1. substitutional N at the O site in low-density amorphous InGaZnO4 (ρ = 5.24 g/cm³), at an O site with original Zn–O bonds of 1.99 and 2.00 Å and In–O bonds of 2.05 and 2.16 Å: HISS (remark: a learned potential made the glass; not checked against measurements, and a related check on crystals missed; a single hole may be bound too weakly; one site in one model) transition level below conduction band (+1/0) 1.17 eV, transition level below conduction band (0/-1) 1.48 eV, transition level above valence band (+1/0) 2.12 eV, transition level above valence band (0/-1) 1.81 eV